| formula | system | theory | remark | result |
|---|---|---|---|---|
| bare W(110) slab | surface W atom (bonded to H and 10 W; level with the adsorbate-free surface's top heavy atom; one of 3 alike) beside the adsorbed product of the step Me* → CH2* + H* (earlier: Me is adsorbed alone), adsorbed at a surface density of 0.88 × 10¹⁴ per cm² | PBEsol ΔSCF on r²SCAN+rVV10 geometries | its lab check passed, but had no case like this; the product may have lower forms | core-level W 4f7/2 binding energy (from the Fermi level, calibrated to one measured line) 31.24 eV; core-level W 4f7/2 binding-energy shift (relative to the substrate's own line) -0.16 eV |
| (0001)-oriented β-Si3N4 with surface concentrations of 6.0 × 10¹⁴ NH2/cm² and 6.0 × 10¹⁴ NH/cm² | W atom (in C8H20N3W; bonded to 3 N, and to N of the surface) of the adsorbed product of the step N-W(NtBu)2(NMe2)* + NH3 → N-W(NtBu)2(NH2)* + HNMe2 (earlier: W(NtBu)2(NMe2)2 binds at N-H and loses NMe2 as HNMe2), adsorbed at a surface density of 0.67 × 10¹⁴ per cm² | r²SCAN ΔSCF on r²SCAN+rVV10 geometries | its lab check passed, but had no case like this; its calibration, in a metal, may not carry over; the product may have lower forms; less sure for a transition metal in a compound | core-level W 4f7/2 binding energy (from the vacuum level of the adsorbate-free surface, calibrated to one measured line) 37.47 eV |
| W(110)/m-HfO2(010)/W(110) (+5.6 O/nm²) | W atom (bonded to 1 H at 1.90 Å, 1 O at 2.30 Å and 7 W at 2.63 to 3.12 Å; bonded to the added H; in the electrode's outer plane) at interstitial H (1.3 Å outside the electrode's outer plane) in a stack | LAK ΔSCF on r²SCAN geometries | atoms' shifts narrowly missed their lab check; one small model of the interface | core-level W 4f7/2 binding energy (from the Fermi level, calibrated to one measured line) 31.18 eV; core-level W 4f binding-energy shift (relative to the mean line inside the electrode without the defect) 0.02 eV |
| hydroxylated monoclinic HfO2(-111), with 2.3 terminal OH and 2.3 bridging OH per nm² | W atom (in C8H19N2OW; bonded to 2 N and O, and to 2 O of the surface) of the adsorbed product of the step O-W(NtBu)2(NMe2)* + H2O → O-W(NtBu)2(OH)* + HNMe2 (earlier: W(NtBu)2(NMe2)2 binds at O-H and loses NMe2 as HNMe2), coverage 0.76 per nm² | r²SCAN ΔSCF on r²SCAN+rVV10 geometries | its lab check passed, but had no case like this; its calibration, in a metal, may not carry over; the product may have lower forms; less sure for a transition metal in a compound | core-level W 4f7/2 binding energy (from the vacuum level of the adsorbate-free surface, calibrated to one measured line) 39.14 eV |